Calculated properties

formula  symmetry  case  method  remark  result
amorphous Ga-Zn oxide (Ga:Zn = 1:1)  -  Zn atom (neighbours O at 1.88, 2.03, 2.03 and 2.06 Å; H at 2.00 Å; nearest metal Ga at 2.78 Å; 2.0 Å from the defect) at interstitial H (charge 0; as H on metal; nearest metals Zn at 1.7 Å, Zn at 2.0 Å, Ga at 3.0 Å, Ga at 3.1 Å and Ga at 3.1 Å)  HSE06 on r2SCAN geometries  a learned potential made the glass; this form is never the stable one in HSE06  net s spin on the atom (in its PAW sphere) -0.008 electrons; net p spin on the atom (in its PAW sphere) -0.002 electrons; net d spin on the atom (in its PAW sphere) 0.039 electrons
anatase-phase TiO₂ with 1 Pb substituted for Ti and 2 H inserted interstitially in a cell of 8 formula units  -  lowest arrangement found, stress-free  DFT (PBEsol)  the same calculation in r2SCAN+rVV10 missed its lab check; these methods wrongly put other TiO2 phases below rutile  energy relative to the rutile phase -97.3 meV per formula unit
am-Al₂O₃ with 7.2 F per nm² of surface  -  reaction AlCl2* + F* + SiCl4(g) → AlCl3* + SiFCl3(g) at a top Al atom (originally bonded to 2 O and 2 F), 1.11 nm² cell  r2SCAN+rVV10  not checked against measurements; a state may be metastable; one patch of a glass that a learned potential made; the surface is metastable, as it has a lower form  reaction energy of the ligand's uptake 0.68 eV
GeAsSe  Pnna  Br incorporated on the Se sublattice  DD-RSH-CAM  a further charge may be stable; this method missed its lab check  highest stable charge 1 e; lowest stable charge -1 e
α-cristobalite SiO₂(101) with 4.9 single Si-OH groups per nm²  -  reaction O-Hf(NEtMe)3* + Me2NNH2 → O-Hf(NEtMe)2(NHNMe2)* + HNEtMe (co-reactant's ligand exchange; following O-H* + Hf(NEtMe)4 → O-Hf(NEtMe)3* + HNEtMe; the grafted Hf is bonded to one O and one OH of the surface), 1.63 nm² cell  r2SCAN+rVV10  not checked against measurements  adsorption energy before reaction (negative if bound) -1.08 eV; reaction energy (from the separated reactants to the separated products) -0.14 eV; reaction energy (from the separated reactants to the separated products, at the best site found) -0.42 eV; reaction energy (from the separated reactants to the adsorbed products, before desorption) -0.37 eV; desorption energy of the gaseous product 0.22 eV
hexafluorobutadiene adsorbed on bare anatase TiO2(101)  -  coverage 0.86 per nm², intact  rev-vdW-DF2//r2SCAN+rVV10  not checked against measurements; at best metastable, as a reacted form is lower in r2SCAN+rVV10  adsorption energy (negative if bound) -0.60 eV
reaction 6 Zn(C2H5)2(g) + 2 MoOF4(g) → Mo(s) + MoO2F2(g) + 6 Zn(C2H5)F(g) + 3 C2H4(g) + 3 C2H6(g)  -  -  r2SCAN+rVV10//rev-vdW-DF2  this method missed its lab check, putting depositions too far uphill  electronic reaction energy -0.21 eV; reaction free energy with each gas at 1 bar (200 °C) -3.75 eV; reaction free energy with each gas at 1 bar (300 °C) -4.44 eV; reaction free energy with each gas at 1 bar (400 °C) -5.12 eV
nickel monoaluminide (NiAl)  Pm3̄m  Co diffusing by the vacancy mechanism, on Ni's site, paired with a vacancy of Ni  RPBE on r2SCAN geometries  -  magnetic moment of Co (in the lowest state) 0.0 μB
aqueous cleavage of the Sn-O bond of Sn(OH)3-OGa(OH)2(H2O) (a cluster model of an oxide of In, Ga, Zn or Sn, such as IGZO or ITO) by H3PO4  -  3 further explicit waters, etchant at 1 mol/L, a path on which the metal first binds the new group  r2SCAN-D4/SMD//B3LYP-D4  this method missed its lab check; the change with temperature is unreliable; rough, as its top isn't a saddle; the metal has fewer neighbors than in many solids, so may react far more easily than its film; the metal may hold too few waters; ωB97M-V's barriers on metals are below measured ones; forms with a further bridge, which can be much lower, were left out  log10 of the Eyring rate per bond in s⁻¹ (80 °C, 1 mol/L of etchant) 4.4; log10 of the Eyring rate per bond in s⁻¹ (160 °C, 1 mol/L of etchant) 5.9
adsorbed N₂H₄ on β-phase Mo₂N(001) with a mixed Mo–N termination  -  -  r2SCAN+rVV10//rev-vdW-DF2  the same calculation in rev-vdW-DF2 missed its lab check  adsorption energy (negative if bound) -1.91 eV; formation energy (against NH3(g) and H2(g)) 0.14 eV
the gas-phase ion-pair formation e⁻ + ScI2(OH) → ScI2⁺ + OH⁻ + e⁻  -  -  CCSD(T)//ωB97X-D3(BJ)  not checked against measurements  thermochemical threshold energy at 0 K 10.83 eV
SiCl4 adsorbed on Si-terminated TaSi2(10-12)  -  -  optB88-vdW//rev-vdW-DF2  the same calculation in rev-vdW-DF2 missed its lab check  adsorption energy (negative if bound) -0.52 eV; formation energy (against HCl(g), SiH4(g) and H2(g)) -3.78 eV
Nb(110) + 0.8 Cl nm⁻² (terrace)  -  etch step *NbOCl + *Cl → NbOCl2(g) (the Nb is an adatom, and takes Cl from the terrace), 1.23 nm² cell  transition-state theory on r2SCAN+rVV10  not checked against measurements; the products lie above the transition state; the saddle may be that of another motion  log10 of the rate constant of crossing the barrier in s⁻¹ (25 °C) 3.4; log10 of the rate constant of crossing the barrier in s⁻¹ (250 °C) 7.3; log10 of the rate constant of crossing the barrier in s⁻¹ (600 °C) 9.4
polar orthorhombic (Pca21) HfO2 with Ca on 3.12% of the cation sites and compensating vacancies on 1.56% of the O sites  -  (001) film at -3% biaxial strain, one quasi-random Hf31CaO63 cell, single domain, axis 1 the long one and 3 along the polarization as counted from fluorite  DFT (PBEsol)  not checked against measurements  elastic constant C44 91 GPa; elastic constant C55 98 GPa; elastic constant C66 142 GPa
an isolated pair of neutral Y and Ag atoms  -  lowest electronic state found, the interaction energy over the bare nuclei's repulsion  scalar-relativistic r2SCAN  not checked against measurements  screening function (2.2 Å apart) -2.99e-05; screening function (2.4 Å apart) -0.000119
transition state for the gas-phase silylation reaction Al(CH₃)₃ + SiH₂Cl₂ → Al(SiHCl₂)(CH₃)₂ + CH₄  -  singlet path  ωB97X-D3(BJ)  -  Al-C distance (breaking bond) 2.10 Å; Al-C Mayer bond order (breaking bond) 0.68; H-Si distance (breaking bond) 1.83 Å; H-Si Mayer bond order (breaking bond) 0.41; Al-Si distance (forming bond) 2.64 Å; Al-Si Mayer bond order (forming bond) 0.36
(N₂)_i in amorphous In–Ga–Zn–O (In:Ga:Zn = 2:3:1)  -  at a site beside a void where it rests at charge 0 as an N2 molecule, with N bonded to no metal, and N bonded to no metal, Fermi level at the conduction band minimum, against N2 gas  HISS  a learned potential made the glass; not checked against measurements; without dispersion; one site in one model  formation energy (charge 0) 1.19 eV
HCl adsorbed on Ru(0001)-(2×2)-O with 0.25 ML O in hcp hollows  -  coverage 0.99 per nm², intact  RPBE  not checked against measurements; at best metastable, as a reacted form is lower in r2SCAN+rVV10  adsorption energy (negative if bound) -0.08 eV
Na₂Si₂O₅ in the amorphous state  -  reaction Na-O + H2O → Na-OH + H-O of one molecule with one Na-O bond, at one 2.33 Å bond picked as typical, with the attacked Na bonded to 5 O, and the leaving O to 1 Si and 3 Na at angles of 94°, 101° and 113° to the bond, before the molecule comes  r2SCAN+rVV10  a learned potential made the glass  Bader charge of the attacked Na 0.88 e; Bader charge of the leaving O -1.60 e
Ce-substituted Pca2₁ HfO₂, 6.25% of cation sites  -  (111) film at -2% biaxial strain, one quasi-random Hf30Ce2O64 cell, uniform polarization reversal through the tetragonal structure  DFT (PBEsol)  not checked against measurements; the tetragonal structure is distorted  switching barrier 55.3 meV per formula unit; energy of the reversed state relative to the start, with the dopants left in place 8.3 meV per formula unit; spontaneous polarization (half the charge switched along c) 55.4 μC/cm²
reaction Ru(acac)3* + H* → Ru(acac)2* + Hacac* on Al-terminated RuAl(100)  -  Hacac: acetylacetone (enol), acac: acetylacetonate  r2SCAN+rVV10//rev-vdW-DF2  the same calculation in rev-vdW-DF2 missed its lab check; the path may rise further; only an estimate, as no saddle converged; the top lies below the separated reactants or products  activation barrier from the separately adsorbed reactants -0.05 eV
Cl-for-O substitution in amorphous Ga-Zn oxide with 2 Ga to every 1 Zn  -  at an O site originally bonded to Ga at 1.85 Å, Ga at 2.03 Å, Zn at 2.12 Å, Zn at 2.15 Å, Fermi level at the conduction band minimum, against ½Cl2 and ½O2  HISS  a learned potential made the glass; not checked against measurements; one site in one model  formation energy (charge +1) 2.49 eV; formation energy (charge -1) 2.52 eV
(NH₂ + H)/AlN(101̄0) at full coverage (one NH₂ atop each surface Al, one H atop each surface N)  -  band of the symmetric N-H stretch of weakly hydrogen-bonded NH2 bonded to Al (6 modes per cell) at the reacting site before the step N-H* + MoO2Cl2 → N-MoO2Cl* + HCl, 0.9 nm² cell  DFT (PBEsol)  not checked against measurements  infrared intensity (per cell, field normal to the surface) 0.9 km/mol
low-density amorphous structure of InGaZnO₄ at 5.53 grams per cubic centimetre  -  Ga atom (bonded to 4 O at 1.83 to 1.90 Å), defect-free, quenched sample 8  DFT (r2SCAN)  such values missed their lab check; a learned potential made the glass  quadrupole coupling C_Q of ⁷¹Ga -23.4 MHz; field-gradient asymmetry η 0.55